Computed values

* C49 TiSi₂ (space group Cmcm, #63), (001) surface, 5.4 Å thick layer: GGA-PBEsol electron work function 4.5 eV; vs measured: TiSi2 (Fddd): work function = 3.95 eV
* TiCrSi₂ (space group Imm2, #44), (100) surface, 4.4 Å thick layer: GGA-PBEsol (remark: doubtful) electron work function 3.8 eV
* SrScSi4 (space group I-4m2), (100) surface, 6.3 Å film: GGA-PBEsol electron work function 3.6 eV
* TiSi (space group Cmmm, #65), (100) surface, 3.6 Å thick layer: r²SCAN electron work function 3.8 eV
* anti-CdI2-type Ti₂O, (112̄0) surface, 4.5 Å thick layer: GGA-PBE electron work function 3.3 eV
* monoclinic TaTe₂ (space group C2/m, #12), (010) surface, 5.4 Å thick layer: GGA-PBE electron work function 4.9 eV
* BaPtZnGa (space group R3m), (11-20) surface, 8.8 Å film: GGA-PBEsol electron work function 3.1 eV
* CdO, (001) film, about 7 Å thick, with Cu for the outermost Cd: GGA-PBEsol electron work function 5.8 eV
* Ti2SiGe (space group C2/m), (010) surface, 5.4 Å film: DFT-LDA electron work function 4.3 eV
* ZrP2 (space group Pnma), (010) surface, 7.0 Å film: GGA-PBE electron work function 4.5 eV
* NbWMo (space group Cmcm, #63), (001) surface, 11.4 Å thick layer: GGA-PBE electron work function 4.5 eV
* B2 ZrRu (space group Pm3̄m, #221), (110) surface, 9.1 Å thick layer: r²SCAN electron work function 4.3 eV
* C54 TiGe₂, (100) surface, 3.8 Å thick layer: GGA-PBE electron work function 4.0 eV
* Rh, (111) film, about 9 Å thick: revPBE electron work function 5.0 eV
* TiW (space group Cmmm, #65), (010) surface, 6.8 Å thick layer: WC electron work function 4.8 eV
* B20 NiSi (space group P2₁3, #198), (001) surface, 4.5 Å thick layer: vdW-DF2 electron work function 4.7 eV; vs measured: NiSi (Pnma): work function = 4.7 eV